Computed values

DFT-PBEsol predicts that tin replacing palladium (Sn_Pd) in B2 PdAl (1-in-16 replacement) (remark: doubtful) has an energy of substitution of 2.94 eV.